First-principles data

Q: What does r²SCAN+rVV10 give for a substrate-free ZrO2 film 8 cation layers thick, cut parallel to the (112) plane of the tetragonal P42/nmc crystal (pristine surface, indexed using lattice parameters 3.6, 3.6 and 5.2 Å) (remark: the same calculation in HSE06 missed its lab check; it may have no barrier to the lower form; only metastable; the k-mesh can miss a band edge)?
A: The average bulk-referenced IP of the two surfaces is 6.25 eV.

Task: estimate the one-shot HSE06 on r²SCAN+rVV10 orbitals and geometries result for a vacuum-separated HfO2 (110) slab containing 8 cation planes and constructed from the non-centrosymmetric orthorhombic structure (space group Pca2_1) (c as the polar axis, 1 O removed from each side per 36 Å² cell, 2 F added for every O removed) (remark: this method missed its lab check; the k-mesh can miss a band edge).
Answer: average bulk-referenced IP of the two surfaces 9.15 eV

Task: estimate the HSE06 on r²SCAN+rVV10 geometries result for a free-standing (-111) film of 3 cation layers cut from monoclinic (P21/c) Hf0.5Zr0.5O2 (Hf and Zr in alternate planes, in-plane lattice relaxed, with areas as cut, bare) (remark: not checked against measurements; the k-mesh can miss a band edge).
Answer: ionisation energy (mean of both faces) 7.62 eV, electron affinity averaged over both surfaces 2.39 eV and theoretical E_g (counting any surface states) 5.2 eV